DFT results

[r²SCAN+rVV10] W (110), bare, reaction Ta(NtBu)(NMe2)3 → Ta(NtBu)(NMe2)2* + NMe2* (Ta(NtBu)(NMe2)3 = (tert-butylimido)tris(dimethylamido)tantalum) at a full inhibitor layer of butanethiol (bound by BuSH → C4H9* + S* + ½ H2; 2.7 per nm²), less one molecule per cell,, 1.48 nm² cell (remark: the inhibitors move aside, over an unknown barrier): Ta–N distance between the reacting atoms in the transition state = 2.98 Å, N–W distance between the reacting atoms in the transition state = 2.05 Å
[harmonic transition-state theory on optB88-vdW//rev-vdW-DF2] surface reaction HCOOH(ads) + F(ads) → HCOO(ads) + HF(ads) on Ir(111) (remark: the same calculation in rev-vdW-DF2 missed its lab check on barriers): log10 of the reverse rate coefficient in s⁻¹ per surface site at 300 °C, for unit coverages of the reacting species = 7.3
[PBE0-D3(BJ)/SMD//B3LYP-D4 with 12 explicit outer waters] [Zr(OH)2(H2O)6]²⁺ + HF ⇌ [ZrF(OH)(H2O)6]²⁺ + H2O in water (remark: not checked against measurements, and ωB97M-V/SMD's mean absolute error on binding constants is 1.8 log units): log_10 K (25 °C) = 6.9
[LAK on r²SCAN geometries] glassy InGaZnO4, H atom (of a hydroxyl; nearest O at 0.967 and 2.44 Å; its O has Zn at 1.98 Å (which has 5 O), Zn at 2.14 Å (5 O), In at 2.36 Å (6 O)) at interstitial H (charge -1; as a hydroxyl; nearest metals Zn at 2.5 Å, Zn at 2.5 Å, Ga at 2.7 Å, In at 2.9 Å and Ga at 3.0 Å) (remark: such values missed their lab check, which had only other elements; a learned potential made the glass; it may ionize in a larger cell; metals trap two of the electrons, and in HSE06 such forms are almost never as stable as charge +1): ²H quadrupolar coupling constant (C_Q) = 0.302 MHz, η (EFG) = 0.03
[HSE06-D3(BJ)//r²SCAN+rVV10] amorphous SiO2 dried to 1.4 free OH per nm², with strained Si atoms exposed, reaction Hf(NMe2)4 → HfC4H12N2* + C2H6N* + C2H6N* (Hf(NMe2)4 = tetrakis(dimethylamido)hafnium) at a full inhibitor layer of butanethiol (bound by BuSH → C4H9S* + H*; 0.7 per nm²), 1.45 nm² cell (remark: not checked against measurements; one patch of a glass that a learned potential made; the slab has a lower form): reaction energy to the adsorbed products, relative to the separated reactants = -1.98 eV
[hybrid DFT (HSE06)] an O vacancy with added H near the interface of amorphous HfO2 on amorphous InGaZnO4, 5.7 Å into the amorphous HfO2 from interface 1 (remark: one site in one model; a lower structure may be missing; not checked against measurements): binding energy of H relative to a free H atom (positive if bound), charge state +2 before and after binding = 0.03 eV
[LAK ΔSCF on r²SCAN geometries] amorphous In-Ga-Zn oxide (In:Ga:Zn = 1:4:1), O atom (of those within 4 Å) whose 1s level changes most at interstitial H (charge -1) (remark: not checked against measurements; a learned potential made the glass; without the cell's charged background, about 0.2 eV higher per unit of positive charge; some sites include a lasting rearrangement of the glass; most sites probably have a lower form): O 1s core-level shift (CLS) averaged over 8 sites and referenced to the mean O binding energy in the defect-free film = -0.52 eV, lowest O 1s core-level shift among 8 sites, relative to the mean O 1s binding energy of the defect-free film = -1.07 eV, O 1s core-level binding energy shift relative to the O average in the defect-free film (maximum over 8 sites) = 0.28 eV
[rev-vdW-DF2] the reaction CHNH2* → CHNH* + H* on Si/Ti-terminated Ti5Si3(0001) (remark: not checked against measurements; the program warned about an electronic state): reaction energy E_rxn, non-interacting separate adsorbates = -1.74 eV
[RPBE//rev-vdW-DF2] SiF3(ads) → SiF2(ads) + F(ads) on Si-terminated Mo5Si3(110) (remark: not checked against measurements): reaction energy E_rxn, non-interacting separate adsorbates = 0.12 eV
[PBEsol ΔSCF on HSE06 geometries] Si2N2O film on the Si(001) substrate, Si atom (bonded to 3 N at 1.63 to 1.85 Å and 1 O at 1.69 Å; 1.6 Å from the defect's centre; 4.0 Å into the amorphous Si2N2O from the interface) at an N dangling bond (backed by two Si) (charge -1; 4.5 Å into the amorphous Si2N2O from the interface) in a stack (remark: atoms' shifts narrowly missed their lab check; one small model of the interface; the frozen core made Si's shifts 12% too large in test molecules; includes this model's interface dipole): Si 2p BE shift (zero at the mean line inside defect-free Si) = 1.80 eV, initial-state term of the Si 2p XPS chemical shift, measured from the mean peak position within the Si layer of the defect-free model = 0.35 eV, ΔBE(Si 2p), final-state term, w.r.t. mean line inside defect-free Si = 1.45 eV
[r²SCAN+rVV10] single Ca atom on freestanding pristine monolayer 1T-PtS2, at the transition state for passing through: distance of the atom from the monolayer mid-plane = 1.26 Å, Bader charge of Ca = 1.41 e, atomic moment of calcium by Hirshfeld analysis = 0.00 μ_B, total magnetization = 0 μ_B, minimum Ca–S distance = 2.48 Å, minimum Ca–Pt distance = 2.57 Å
[ωB97M-V//ωB97X-D3(BJ)] GaH2(C2H4) + H⁺ + 2e⁻ channel in the electron ionization of gas-phase GaH3(C2H4) (remark: not checked against measurements): minimum energy thermochemically required for the reaction at 0 K = 16.44 eV
[DFT (r2SCAN)] zircon-type HfSiO4, nitrogen incorporated on the oxygen sublattice adjacent to an interstitial hydrogen atom (N_O–H_i), charge +2, C1 symmetry, local vibrational mode: the 2nd highest of 4, a bend or wag of H across its bond to N: mode frequency (harmonic) = 1436 cm-1, harmonic wavenumber after ¹⁴N → ¹⁵N isotopic substitution at the defect N atom = 1434 cm-1, harmonic vibrational frequency with ¹⁸O substituted for ¹⁶O at an O site 1.51 Å from the defect N atom = 1433 cm-1
[HSE06 ΔSCF on r²SCAN+rVV10 geometries] β-Si3N4(10-10) surface with 4.5 NH2 and 4.5 NH groups per nm², Hf atom (in Cl3Hf; bonded to 3 Cl, and to 2 N of the surface) of the adsorbed product of the step N-H* + HfCl4 → N-HfCl3* + HCl, coverage 0.76 per nm² (remark: its lab check passed, but had no case like this; its calibration, in a metal, may not carry over; the product may have lower forms; less sure, as electrons probably drifted into a level that the hole pulls down; less sure for a transition metal in a compound): Hf 4f7/2 XPS binding energy referred to the vacuum level of the surface before adsorption and calibrated to a single measured peak = 21.17 eV
[DFT (r2SCAN)] Al-terminated R-3c Al5Mo(10-11) with a flat, clean surface, cut with its top layer 0.32 Å above the next (Al) layer, termination variant 1, primitive surface cell: outermost interlayer spacing change (+ expansion, − contraction) = 56.1 %
[r²SCAN+rVV10] SF6 on am-Al2O3 with a surface OH concentration of 7.2×10¹⁴ cm⁻², coverage 0.90 per nm², intact (remark: one small patch, and a learned potential made the glass; the surface is metastable, as it has a lower form; a bond of the surface opens): q_ads (Bader, net) = -0.03 e, ΔE_vac on adsorption = -0.02 eV